In2SnSTe2 [P3m1], using the In2GeSTe2 cell parameters by PBEsol => min. optical phonon freq. at Γ (imag. as negative) 68.19 1/cm
Sc4HfNbCo6 [I4/mmm] by PBEsol => min. optical phonon freq. at Γ (imag. as negative) 83.34 1/cm
Cu2CdPbS2Se2 [C2] by PET-MAD-S 1.6 (machine-learned potential) => min. optical phonon freq. at Γ (imag. as negative) 57.12 1/cm
Sr3Ca3GeO8 [C2/m], (001) plane strained biaxially by -3% by r2SCAN => min. optical phonon freq. at Γ (imag. as negative) 74.97 1/cm, mean clamped-ion dielectric constant 3.409, n_avg (long-wavelength limit, mean over directions) 1.846
LaSeO3F [P-1] by PBEsol => min. optical phonon freq. at Γ (imag. as negative) 36.42 1/cm, mean clamped-ion dielectric constant 2.995, n_avg (long-wavelength limit, mean over directions) 1.731
rhombohedral Bi2Te3 [R-3m], -3.6% uniaxial strain along [1-100] by rVV10 => min. optical phonon freq. at Γ (imag. as negative) 37.64 1/cm
MnCoNiMg [F-43m] by HSE06 (remark: doubtful) => min. optical phonon freq. at Γ (imag. as negative) 163.2 1/cm
NbSi5C6 [P3m1] by PET-MAD-S 1.6 (machine-learned potential) => min. optical phonon freq. at Γ (imag. as negative) 94.45 1/cm
TiSi4C5 [I-4] by r2SCAN => min. optical phonon freq. at Γ (imag. as negative) 297.6 1/cm, lattice thermal conductivity at 300 K, averaged over x, y and z 125.5 W m-1 K-1, phonon thermal conductivity perpendicular to the c-axis at 300 K 123.9 W m-1 K-1, lattice thermal conductivity in the c direction at 300 K 128.6 W m-1 K-1, Tr(κ_L)/3 at 300 K with zero isotopic mass variance 136.1 W m-1 K-1
In2Ga3Al2P7 [R3m] by r2SCAN => min. optical phonon freq. at Γ (imag. as negative) 40.34 1/cm, lattice thermal conductivity at 300 K, averaged over x, y and z 27.05 W m-1 K-1, phonon thermal conductivity perpendicular to the c-axis at 300 K 32.62 W m-1 K-1, lattice thermal conductivity in the c direction at 300 K 15.90 W m-1 K-1, Tr(κ_L)/3 at 300 K with zero isotopic mass variance 27.51 W m-1 K-1
VCu [P4/mmm], using the VPt cell parameters by PET-OMat-S (machine-learned potential) => min. optical phonon freq. at Γ (imag. as negative) 164.1 1/cm
Sc3Ir2Ag [P4/mmm] by LDA => min. optical phonon freq. at Γ (imag. as negative) 80.78 1/cm
Ru3RhAl4 [Pmmm] by MACE-MPA-0 (machine-learned potential) => min. optical phonon freq. at Γ (imag. as negative) 108.7 1/cm
beta1-Cu3Al, (111) plane strained biaxially by +2% by r2SCAN => min. optical phonon freq. at Γ (imag. as negative) 144.6 1/cm
VTe2 [R3m], using the TaTe2 cell parameters by rVV10 => min. optical phonon freq. at Γ (imag. as negative) 81.09 1/cm
RbHS [P21/m] by r2SCAN => min. optical phonon freq. at Γ (imag. as negative) 35.72 1/cm, mean clamped-ion dielectric constant 2.647, n_avg (long-wavelength limit, mean over directions) 1.627